First-principles data

Crystal & Symmetry & System & Method & Frequency below which phonons contribute 50% of κ$_{L}$ in 100 nm grains [cm⁻¹] & Frequency below which phonons contribute 90% of κ$_{L}$ in 100 nm grains [cm⁻¹] \\
\hline
HfO$_{8}$Si$_{2}$Zr & No. 119 & at a temperature of 300 K & r2SCAN meta-GGA & 110 & 330 \\
orthorhombic perovskite lanthanum chromium oxide & - & at a temperature of 300 K & r2SCAN+U & 81 & 319 \\
AgGaS$_{4}$Zn$_{2}$ & No. 121 & at a temperature of 300 K & r2SCAN meta-GGA & 54 & 132 \\
Ba$_{2}$Hf$_{3}$O$_{8}$ & No. 12 & at a temperature of 300 K & r2SCAN meta-GGA & 57 & 190 \\
langasite-type Ba$_{3}$O$_{14}$P$_{2}$TeZn$_{3}$ & - & at a temperature of 300 K & r2SCAN meta-GGA & 43 & 221 \\
RhSbO4 & P21/c & at 300 K & r2SCAN meta-GGA & 124 & 267 \\
BaRhRuO6 & P312 & at 600 K & r2SCAN meta-GGA & 76 & 282 \\
Al$_{2}$Cu$_{2}$S$_{3}$Te & No. 5 & at a temperature of 300 K & r2SCAN meta-GGA & 46 & 104 \\
WO2F2 & Cmcm & at 600 K & r2SCAN+rVV10 & 119 & 826 \\
Al2SeO6 & Pnnm & at 300 K & r2SCAN meta-GGA & 153 & 353 \\
Na$_{2}$SO$_{3}$ (sodium sulphite) & No. 147 & at a temperature of 300 K & r2SCAN meta-GGA & 65 & 182 \\
Ca2TaWO6 & R3 & at 300 K & r2SCAN+U & 75 & 352 \\
Ba$_{2}$Si (dibarium silicide) & No. 62 & at a temperature of 600 K & r2SCAN meta-GGA & 34 & 91 \\
BaLi$_{2}$S$_{4}$Si & No. 121 & at a temperature of 600 K & r2SCAN meta-GGA & 58 & 186 \\
NaS$_{2}$Sc & No. 166 & at a temperature of 600 K & r2SCAN meta-GGA & 116 & 272 \\
F$_{8}$In$_{2}$Mg & No. 12 & at a temperature of 300 K & r2SCAN meta-GGA & 69 & 211 \\
LaS$_{3}$Yb & No. 62 & at a temperature of 300 K & r2SCAN meta-GGA & 49 & 126 \\
Co$_{2}$Mn$_{3}$O$_{8}$ & No. 31 & at a temperature of 300 K & r2SCAN+U & 103 & 246 \\
AsH$_{2}$ScSr & No. 63 & at a temperature of 300 K & r2SCAN meta-GGA & 102 & 187 \\
ABW-type AlCsO$_{4}$Si & - & at a temperature of 300 K & r2SCAN meta-GGA & 174 & 520 \\
CaCs$_{4}$F$_{12}$Ni$_{3}$ & No. 166 & at a temperature of 300 K & r2SCAN+U & 46 & 245 \\
Sr5(PO4)3F & P63/m & at 300 K & r2SCAN meta-GGA & 47 & 172 \\
BaMn3(PO4)3 & Imma & at 600 K & r2SCAN+U & 65 & 353 \\
Bi$_{2}$BrO$_{4}$Yb & No. 123 & at a temperature of 300 K & r2SCAN meta-GGA & 72 & 323 \\